Simulation summary

Crystal	Symmetry	Method	Formation energy per atom [eV/atom]
Ti₂VO₅	C2/c	r2SCAN+U	-3.04